Calculated properties

At the r2SCAN level, the potassium sodium iodide KNa4I5 (No. 166) shows a volume of 35.7 Å³ per atom.